Q: What does PBEsol ΔSCF on r2SCAN+rVV10 geometries give for a C atom (in C6H18HfN3; bonded to 3 H and N; one of 6 alike) of the adsorbed product of the step N-H* + Hf(NMe2)4 → N-Hf(NMe2)3* + HNMe2 on aminated monoclinic HfO2(001), with 3.8 bridging NH2 and 3.8 bridging OH per nm² (coverage 0.95 per nm²) (remark: not checked against measurements; the surface is metastable, as it has a lower form; the product may have lower forms)?
A: The core-level C 1s binding-energy shift (relative to C bonded to 3 H and N in gaseous Hf(NMe2)4) is -1.27 eV.

Task: estimate the r2SCAN+rVV10 result for a free-standing (011) film of 8 cation layers cut from monoclinic (P21/c) Hf0.5Zr0.5O2 (Hf and Zr in alternate planes, at -1.5% biaxial strain, bare) (remark: not checked against measurements).
Answer: mean bond length of O bound to 2 cations (at the face with the higher vacuum level) 2.00 Å, mean Bader charge of O bound to 2 cations (at the face with the higher vacuum level) -1.24 e, mean bond length of O bound to 3 cations (at the face with the higher vacuum level) 2.12 Å and mean Bader charge of O bound to 3 cations (at the face with the higher vacuum level) -1.32 e

Task: estimate the ωB97X-D3(BJ) result for gaseous TaCl4(OAc)⁺ (doublet, cation of: (acetato)tetrachlorotantalum).
Answer: Hirshfeld charge on the Ta atom 0.71 e, least positive Hirshfeld charge on one Cl atom 0.01 e, most positive Hirshfeld charge on one Cl atom 0.10 e, Hirshfeld charge on the acetato ligand 0.08 e, Hirshfeld spin population on the Ta atom 0.00 and lowest Hirshfeld spin population on one Cl atom 0.00

Task: estimate the r2SCAN-D4/SMD//B3LYP-D4 with no outer waters result for the aqueous equilibrium [AlF2(H2O)4]⁺ + F⁻ ⇌ [AlF3(H2O)3] + H2O (remark: the same calculation in ωB97M-V/SMD missed its lab check; the method's mean absolute error on like measurements is 8.8 log units).
Answer: log10 of the binding constant at 25 °C 20.2